First-principles data

- HfTiSe2Te2, sheet, +1.5% uniaxial strain along a shortest lattice vector, other dimensions held: DFT-PBE (remark: doubtful) DOS within ~0.2 eV of E_F 0.271 states/eV per atom
- Ru3Ir [#44], +1.6% (100) biaxial strain: DFT-PBE DOS within ~0.2 eV of E_F 0.881 states/eV per atom, average band velocity magnitude at E_F 5.536 10⁵ m/s, strain energy E_s 14.32 meV atom⁻¹, mean in-plane stress σ_∥ (positive = tensile) 10.28 GPa
- NaSH [#57]: PBEsol+D3(BJ) volume 15.4 Å3/atom
- Li2MgSn [#194]: PET-MAD-S 1.6 (machine-learned potential) (remark: without LO-TO splitting) highest phonon wavenumber at q = 0 (without LO–TO splitting) 361 cm^-1
- ZrSe2, freestanding sheet, lattice fixed to that of SnSe2: DFT-PBE ⟨d_NN⟩ 2.720 angstrom, thickness between the outermost atoms 3.104 angstrom, ⟨d_NN⟩ (Zr site, 6-fold coordination) 2.720 angstrom
- Cs4Ti2S5 [#8]: DFT-PBEsol formation enthalpy -1.16 eV atom⁻¹
- TiAu2 [#139]: LAK DOS within ~0.2 eV of E_F 0.432 states/eV per atom, average band velocity magnitude at E_F 3.309 10⁵ m/s, spin polarisation of the electronic states near the Fermi level 43.84 %, largest local spin magnetic moment μ_spin 0.392 μ_B
- Hf4TiCN4 [R3m], -4.5% biaxial strain in the (0001) plane, other dimensions held: MACE-MPA-0 (machine-learned potential) strain energy E_s 108.8 meV atom⁻¹, mean in-plane stress σ_∥ (positive = tensile) -38.02 GPa